DFT results

Calculations on cubic Fe₂RuPb (Fm3̄m, No. 225) (lattice fixed to that of Fe₂RuGa) with GGA-PBEsol yield a magnetic moment of 1.1 μB per atom.
Calculations on tetragonal YCo₉Al₂ (I4₁/amd, No. 141) with GGA-PBE yield a magnetic moment of 0.9 μB per atom.
Calculations on bcc iron (Im3̄m, No. 229) with revPBE yield a magnetic moment of 2.3 μB per atom. In experiments on it, the saturation moment per atom is 2.22 μB (from saturation magnetisation).
Calculations on Gd2MnAlO6 (R-3) with r²SCAN yield a magnetic moment of 1.8 μB per atom.
With GGA-PBE, we obtain for hexagonal strontium manganite (SrMnO₃) (P6₃/mmc, No. 194) (AFM, alternating (0001) planes) a magnetic moment of 0.0 μB per atom.
With GGA-PBEsol, we obtain for Sr2ZrVO6 (P4/mmm) (+4.5% biaxial strain in the (001) plane, other dimensions held) a magnetic moment of 0.1 μB per atom.
Calculations on cubic Sr₂TiMnO₆ (Fm3̄m, No. 225) with TPSS (remark: not the ground state) yield a magnetic moment of 0.3 μB per atom.
Calculations on monoclinic HfTiVN₃ (C2, No. 5) with GGA-PBE yield a magnetic moment of 0.2 μB per atom.
Calculations on orthorhombic MnIrSi (Pnma, No. 62) (lattice fixed to that of MnCoSi) with GGA-PBE yield a magnetic moment of 0.8 μB per atom.
Calculations on rhombohedral Cr₂CO (R3̄m, No. 166) (lattice fixed to that of V₂CO) with LDA yield a magnetic moment of 0.5 μB per atom.
With HSEsol, we obtain for rhombohedral InMnF₃ (R3m, No. 160) a magnetic moment of 1.0 μB per atom.
Calculations on rhombohedral Fe₂Co₄ZnSi (R3̄m, No. 166) with r²SCAN yield a magnetic moment of 1.3 μB per atom.
With r²SCAN, we obtain for CaPdCoAs2 (P-4m2) a magnetic moment of 0.0 μB per atom.
With LDA, we obtain for a sheet of WVS₂Te₂ a magnetic moment of 0.0 μB per atom.
Calculations on hexagonal FeCo₉ (P6̄m2, No. 187) (+3% [11̄00] uniaxial strain) with GGA-PBE yield a magnetic moment of 1.7 μB per atom.
With GGA-PBEsol, we obtain for trigonal Ni₂Cu (P3̄m1, No. 164) a magnetic moment of 0.3 μB per atom.
With RPBE, we obtain for monoclinic VFe₅Sn₂Ge₂ (Cm, No. 8) (remark: doubtful) a magnetic moment of 0.9 μB per atom.
With GGA-PBEsol, we obtain for tetragonal SrVSb₂ (I4/mmm, No. 139) a magnetic moment of 0.0 μB per atom.
Calculations on FePt (P-6m2) with GGA-PBE yield a magnetic moment of 1.6 μB per atom. Measurements on FePt (L1_0, P4/mmm) find a saturation moment per atom of 1.7 μB (approximate value, magnetometry).
With PBE+D3(BJ), we obtain for hexagonal VSSe (P6̄m2, No. 187) a magnetic moment of 0.3 μB per atom.
Calculations on trigonal CoPtFe (P3m1, No. 156) with PW91 yield a magnetic moment of 1.6 μB per atom.
With GGA-PBE, we obtain for orthorhombic V₂Ni₂Pb (Pmc2₁, No. 26) a magnetic moment of 0.0 μB per atom.
With GGA-PBE, we obtain for tetragonal NiGa₂Se₄ (I4̄2m, No. 121) ((001) plane strained biaxially by +0.5%) a magnetic moment of 0.3 μB per atom.
With SCAN, we obtain for cubic Ba₂MgIrO₆ (Fm3̄m, No. 225) (at a pressure of 20 GPa) (remark: not the ground state) a magnetic moment of 0.0 μB per atom.
Calculations on hematite (iron(III) oxide) ((0001) plane strained biaxially by +1.5%) with GGA-PBE yield a magnetic moment of 0.0 μB per atom. In experiments on unstrained Fe2O3 (α (hematite), R-3c), the saturation moment per atom is 0.002 μB (in a saturating field, along perpendicular to [111], weak ferromagnetic moment of canted antiferromagnet).
Calculations on trigonal copper gallium oxide (CuGaO₂) (P3m1, No. 156) with r²SCAN yield a magnetic moment of 0.1 μB per atom.
With GGA-PBEsol, we obtain for MnFeAs (P4/nmm) (+1.5% biaxial strain in the (001) plane) a magnetic moment of 0.0 μB per atom.
With r²SCAN, we obtain for EuSrO2 (P2/m) a magnetic moment of 1.7 μB per atom.
Calculations on orthorhombic Rb₂NiSi₂O₆ (C222₁, No. 20) with r²SCAN yield a magnetic moment of 0.2 μB per atom.
With GGA-PBE, we obtain for SnReSe4 (P3m1) (at 0.5 GPa) a magnetic moment of 0.2 μB per atom.
With HSE06, we obtain for trigonal WVS₂Se₂ (P3m1, No. 156) (lattice fixed to that of WMoS₂Se₂) a magnetic moment of 0.2 μB per atom.
With GGA-PBEsol, we obtain for cubic FeIrMn₂ (Fm3̄m, No. 225) (+1% strain along [001], no Poisson relaxation) a magnetic moment of 1.8 μB per atom.